Calculated properties

* the reaction Ti(CH3)2Cp2(g) + 10 SiH2Cl2(g) → TiSi(s) + CpH(g) + 2 SiHCl3(g) + 7 SiCl2(g) + 7 CH4(g): RPBE//rev-vdW-DF2 (remark: this method missed its lab check, putting depositions too far uphill) electronic energy of reaction 1.07 eV, Gibbs free energy change at 200 °C for gaseous reactants and products each at 1 bar -2.53 eV, Gibbs free energy change at 300 °C for gaseous reactants and products each at 1 bar -3.41 eV, Gibbs free energy change at 400 °C for gaseous reactants and products each at 1 bar -4.26 eV
* beta-Ga2O3 (C2/m), Ti on Ga's site next to Zn on Ga's site, charge +1, spin 1/2, on the Ga site with 4 O at a mean 1.84 Å and the Ga site with 6 O at a mean 2.00 Å, about C1 symmetry, nucleus: Ti with 6 O at 1.81 to 2.14 Å, part of the defect, 4.65 Å from the atom with the most spin: DD-PBE0 on HSE06 geometries (remark: not checked against measurements) quadrupole coupling constant eQV_zz/h for titanium-47 28.7 MHz
* Li-for-Al substitution at the (10-10) 180° domain wall of wurtzite-structure AlN, IDB* (zigzag) domain wall, total defect charge q = -2, one per 185 Å² of wall area, no bowing or kinks during wall motion: LDA on r2SCAN+rVV10 geometries (remark: not checked against measurements; uncorrected for its images' field, which can attract the wall) migration barrier for the domain-wall step through the defect, easier direction 4.525 eV, ΔE‡ of the domain-wall step through the defect, harder direction 4.972 eV, overall energy barrier for the domain wall to pass the defect, easier direction 6.061 eV, overall DW propagation barrier across the defect site (harder direction) 6.061 eV
* ML GaSe/ML In₂Te₃ vdW heterostructure (In₂Te₃ in the polar α-In₂Se₃ phase), 30°-twisted 2×2-on-√3×√3 heterostructure, misfit strain in the polar layer, its octahedral side in contact, its dipole directed away from GaSe: rev-vdW-DF2 (remark: not checked against measurements; sensitive to the choice of valence shells) interlayer cohesive energy 12.95 meV/Å², interlayer distance between facing atomic planes 3.500 Å
* wurtzite CdS, space group P6₃mc (No. 186), doped with In at 1.39% of the Cd sites (2.8×10^20 cm^-3), periodic dopant array, charge state q = 0, cell fixed to the undoped r2SCAN+rVV10 lattice, no SOC: r2SCAN (remark: the same calculation in HSE06 missed its lab check) c-axis electron conductivity mass of the pristine host under equivalent rigid-band n-type doping 0.287 m_0, optical mass tensor component normal to c for undoped host bands rigidly filled to the same electron density 0.314 m_0
* reactant complex of the gas-phase oxidative addition Ir(C2H4)Cp + N2H4 → Ir(C2H4)(NH2)2Cp, spin multiplicity 1: PW6B95-D3(BJ)//ωB97X-D3(BJ) (remark: not checked against measurements) enthalpy at 298 K with respect to the infinitely separated reactants -128.4 kJ/mol
* breaking of the Ti-O bond in a cluster model of TiO₂, Ti(OH)₂F-OTi(OH)₃, on reaction with HF₂⁻ in the aqueous phase, 3 additional explicit H₂O, etchant at 1 mol L⁻¹, path starting with binding of the new group at the metal center: PBE0-D3(BJ)/SMD//B3LYP-D4 (remark: this method missed its lab check; includes the metal's uptake of water; the metal may hold too few waters; forms with a further bridge, which can be much lower, were left out) Gibbs free energy of the product complex relative to the separated reactants at 25 °C -34.8 kJ/mol
* O vacancy with added H and F near the interface of orthorhombic Hf0.5Zr0.5O2(100) on amorphous SiO2, within orthorhombic-phase Hf₀.₅Zr₀.₅O₂ at a distance of 0.3 Å from interface 1: HISS (remark: one site in one model; not checked against measurements) passivation energy relative to free H and F atoms (positive for binding), charge state +2 unchanged 7.28 eV, passivation energy relative to free H and F atoms (positive for binding), charge state +1 unchanged 7.13 eV, passivation energy relative to free H and F atoms (positive for binding), charge state 0 unchanged 7.93 eV, passivation energy relative to free H and F atoms (positive for binding), charge state -1 unchanged 7.79 eV, passivation energy relative to free H and F atoms (positive for binding), charge state -2 unchanged 7.73 eV, binding energy (positive if bound) relative to a free H atom and a free F atom (Fermi level at the VBM of orthorhombic Hf0.5Zr0.5O2) 7.28 eV
* gallium arsenide (GaAs) (F-43m), C_Ga at the Ga core of the Lomer edge dislocation, Burgers vector 1/2⟨110⟩, line along ⟨110⟩, glide plane (001), core structure: 5/7 ring, one defect per 16.0 Å of line: r2SCAN (remark: not checked against measurements; the crystal between the cell's cores is strongly sheared) Fermi level above the bulk VBM at which the defect in the bulk changes between charge states +1 and 0 0.85 eV
* amorphous In-Ga oxide (In:Ga = 2:1), In atom (with a share of the trapped electrons; neighbours O at 2.16, 2.21, 2.39 and 2.52 Å; nearest metal In at 3.09 Å; 2.83 Å from the defect) at interstitial H (charge -1; as a hydroxyl; nearest metals In at 2.5 Å, Ga at 2.7 Å, In at 2.8 Å, In at 2.8 Å and Ga at 2.9 Å): LAK ΔSCF on r2SCAN geometries (remark: not checked against measurements; a learned potential made the glass; it may ionize in a larger cell; metals trap two of the electrons, and in HSE06 such forms are almost never as stable as charge +1; includes a lasting rearrangement of the glass; without the cell's charged background, about 0.2 eV higher per unit of positive charge) indium 3d core-level binding energy minus its mean value in the film without defects -0.51 eV
* bare Cu(111) slab, N atom (bonded to 2 C and Ti; N-C 1.45 Å, N-Ti 1.94 Å) of intact adsorbed Ti(NMe2)4, adsorbate coverage of 0.67 per nm²: r2SCAN ΔSCF on r2SCAN+rVV10 geometries (remark: not checked against measurements) initial-state part of the N 1s shift (relative to N bonded to 2 C and Ti in gaseous Ti(NMe2)4, after adding the adsorbate-free surface's work function) 1.89 eV
* the gas-phase ligand exchange RuCl4 + SiH2I2 → RuCl3I + SiH2ClI: ωB97X-D3(BJ) (remark: a ground state's spin is unsure) entropy of the singlet transition state relative to the separated reactants at 298 K and 1 bar -176.8 J/(mol K), ΔZPE‡ (singlet, relative to separated reactants) 3.3 kJ/mol
* (2×1)-reconstructed Ge(100) surface with one Ge–OH and one Ge–H per dimer, all Ge–OH on the same side of the row, O atom (in C4H10AlO; bonded to C and Al) of the adsorbed product of the step O-H* + AlMe2(OiPr) → O-AlMe(OiPr)* + CH4, adsorbate coverage of 0.78 per nm²: HSE06 ΔSCF on r2SCAN+rVV10 geometries (remark: not checked against measurements; the product may have lower forms) shift in oxygen 1s binding energy from that of oxygen bonded to carbon and aluminum in dimethylaluminium isopropoxide vapour -1.73 eV
* NH₃-assisted oxidation by H₂O₂ in water of the Si-Ge bond in a SiH(OH)₂-GeH₃ cluster representing SiGe, 3 more explicit waters, c(etchant) = 1 mol/L, etchant preassembled, oxidation in multiple steps: ωB97M-V/C-PCM//B3LYP-D4 (remark: this method missed its lab check; the change with temperature is unreliable; ωB97M-V's barriers for Ge and SiGe are far above those from measured etch rates) log10(k_Eyring/s⁻¹) per bond at 80 °C with 1 mol/L pre-associated etchant 3.6
* alpha-alumina (R-3c), Mg(Al)–C(Al) pair, charge -1, spin 1/2, about C1 symmetry, nucleus: Al with 6 O at 1.82 to 2.12 Å, 3.18 Å from the atom with the most spin: HSE06 e²qQ/h of ²⁷Al 5.45 MHz, asymmetry parameter of the electric-field-gradient (EFG) tensor 0.31, Voronoi spin population of the atom 0.010 electrons, s-orbital spin population in the atom's PAW sphere 0.002 electrons, PAW-sphere p spin population of the atom 0.003 electrons, d contribution to the site's PAW-sphere spin magnetisation 0.001 electrons
* dissociation of adsorbed HCOOH into adsorbed CHOH and O on CH₂CHCH₂-precovered Ir(111) (2.9 CH₂CHCH₂ per nm²), surface cell area 1.03 nm²: RPBE//rev-vdW-DF2 (remark: any barrier to entering the layer is left out) Ea,app (from the gas-phase reactant) 1.65 eV
* SrTiO₃/SrZrO₃ superlattice (perovskite structure, (001) orientation), 2 and 2 cation planes in turn, stress-free, space group Pmc21: DD-PBE0 on r2SCAN+rVV10 geometries (remark: not checked against measurements) calculated band gap 4.49 eV
* HfO₂ (amorphous, surface OH: 6.7 nm⁻²), band of the bend of OH bonded to two Hf (the highest in wavenumber of 5 such; one mode per cell) at the reacting site before the step O-HfCl3* + H2O → O-HfCl2(OH)* + HCl (earlier: HfCl4 binds at O-H and loses Cl as HCl), cell area 1.2 nm²: rev-vdW-DF2 (remark: not checked against measurements; one small patch, and a learned potential made the glass) IR intensity per cell from the dynamic dipole normal to the surface 5.1 km/mol
* hydroxylated monoclinic ZrO2(-111), with 4.5 bridging OH per nm², ordered monolayer of the aminosilane C22H49NSi (O-H* + R-SiMe2(NMe2) → O-SiMe2R* + HNMe2, R = octadecyl), 2.25 molecules per nm², 1 per cell: rev-vdW-DF2 (remark: this kind of calculation missed its lab check; such tilts were far too large; includes a rearrangement of the surface) θ_tilt of the chains (vs surface normal) 67 °
* amorphous In-Ga-Zn-O (In:Ga:Zn = 3:1:1), O atom (bonded to 1 In, 1 Ga and 1 Zn; 3.48 Å from the defect) at interstitial H (charge -1; as a hydroxyl; nearest metals Zn at 2.5 Å, In at 2.6 Å, In at 2.6 Å, Ga at 2.6 Å and In at 2.9 Å): r2SCAN (remark: not checked against measurements; a learned potential made the glass; metals trap two of the electrons, and in HSE06 such forms are almost never as stable as charge +1; includes a lasting rearrangement of the glass; without the cell's charged background, about 0.2 eV higher per unit of positive charge; with the core hole its sign may differ) initial-state ΔBE(O 1s) vs. the O mean in the defect-free film -0.55 eV, initial-state oxygen 1s core-electron binding energy minus that of the same atom without the defect -0.38 eV
* zinc-blende InP (F-43m), In on P's site, charge -1, spin 1/2, about Cs symmetry, nucleus: In with 3 P at 2.56 to 2.61 Å and 1 In at 2.65 Å, 2.65 Å from the atom with the most spin, mean of 2 alike: DD-PBE0 on HSE06 geometries Voronoi spin population of the atom 0.038 electrons
* gaseous SiMe3(vinyl), name: vinyltrimethylsilane: binary-encounter-Bethe (BEB) theory on G0W0 levels//ωB97X-D3(BJ) (remark: not checked against measurements) Maxwellian EII rate coefficient at kT_e = 2 eV 3.9e-16 m³/s, Maxwellian EII rate coefficient at kT_e = 3 eV 3.5e-15 m³/s, Maxwellian EII rate coefficient at kT_e = 5 eV 2.4e-14 m³/s, Maxwellian EII rate coefficient at kT_e = 10 eV 1.3e-13 m³/s
* clean (100) surface of TiN, C atom (bonded to 3 H and Al; one of 2 alike) of intact adsorbed AlHMe2, adsorbate coverage of 0.86 per nm²: r2SCAN+rVV10 minimum C–H bond length 1.09 Å, longest C–H bond length 1.10 Å, carbon–aluminum bond length 1.98 Å, height h above the top non-H atom of the adsorbate-free slab 2.7 Å
* diamond (carbon), Cl(C) center, spin state with total moment 3 μB for defect charge 0 and 2 μB for defect charge -1: HISS + one-dimensional multiphonon theory with HSE06 coupling (remark: the spin is unsure; from an extrapolated curve; such values missed their lab check badly, and real capture can be far faster) direct multiphonon electron capture cross-section at 300 K, charge state 0 1.1e-19 cm²
* Ti(OiPr)4 adsorbed on bare In0.5Ga0.5As(110), coverage 0.51 × 10¹⁴ cm⁻², molecular state: r2SCAN+rVV10 (remark: this method missed its lab check; the alloy is an ordered stand-in) electronic adsorption energy ΔE_ads, exothermic negative -1.83 eV
* Al-terminated θ-CuAl2(110) / 7 atomic planes of N-terminated rock-salt TaN(111) / Al-terminated θ-CuAl2(110) junction, stack listed bottom to top, 3:7:3 surface unit cells, maximum strain 2.1%, twist between close-packed rows of successive crystals 17° then 17°: r2SCAN + Landauer transport (remark: this method missed its lab check on sharp joins of pure metals; an idealized interface; a form of nearly equal energy has another resistance; a layer is distorted or partly rebuilt; may not be converged) RA 15.7 fΩ m², ballistic Landauer conductance per unit area 0.05960 ×10¹⁵ S/m²
* the reaction MoF6* → MoF5* + F* on Mo(110) precovered with 23.2 B per nm², 1.12 nm² cell: RPBE//rev-vdW-DF2 (remark: this method puts whole depositions too far uphill; a ligand has nearly left the adsorbed molecule) energy of reaction with all species adsorbed separately -1.12 eV
* hexagonal lanthanum oxide, Y(La)–Ge(La) pair, charge 0, spin 1/2, about Cs symmetry, nucleus: O with 1 Ge at 1.93 Å and 3 La at 2.51 to 2.53 Å, 1.93 Å from the atom with the most spin, mean of 2 alike: DD-PBE0 on HSE06 geometries (remark: this charge is never the stable one) a_iso(¹⁷O) -101 MHz, axial component of the ¹⁷O hyperfine tensor, (A∥ − A_iso)/2 -19.9 MHz, ¹⁷O nuclear quadrupole coupling e²Qq/h -4.58 MHz, Voronoi spin population of the atom 0.137 electrons
* amorphous In-Ga-Zn-O (In:Ga:Zn = 2:3:1), Zn atom (bonded to 5 O; 3.63 Å from the defect) at interstitial H (charge +1; as a hydroxyl; nearest metals Ga at 2.6 Å, Zn at 2.6 Å, In at 2.7 Å, In at 2.7 Å and In at 2.7 Å): LAK on r2SCAN geometries (remark: such values missed their lab check; a learned potential made the glass; the structure isn't a minimum in HSE06; includes a lasting rearrangement of the glass) zinc-67 quadrupolar coupling C_Q -37.8 MHz
* O diffusion along the (20-21)[1-210] symmetric tilt grain boundary in hcp Ru: r2SCAN (remark: this method missed its lab check) diffusion barrier of interstitial O along [1-210] 1.04 eV, diffusion barrier of interstitial O along [10-1-4] 2.20 eV
* amorphous In-Ga oxide (In:Ga = 1:5), Ga atom (bonded to 4 O at 1.79 to 1.89 Å) (the lower in coupling of 2 such), defect-free, quenched sample 6: r2SCAN (remark: such values missed their lab check; a learned potential made the glass) ⁷¹Ga C_Q -20.3 MHz, EFG tensor asymmetry 0.44
* Al₂O₃/GaN(0001) stack, Ga atom (bonded to 4 N at 1.92 to 2.10 Å; 4.6 Å from the defect's centre; 1.5 Å into the GaN from the interface at the Ga face (0001) of GaN) at a Ga vacancy (charge -3; 6.1 Å into the GaN from the interface at the Ga face (0001) of GaN) in a stack: HSE06 ΔSCF (remark: atoms' shifts narrowly missed their lab check; one small model of the interface; the glass has partly ordered) EB(Ga 2p) − ⟨EB⟩(Ga 2p inside defect-free GaN) -0.76 eV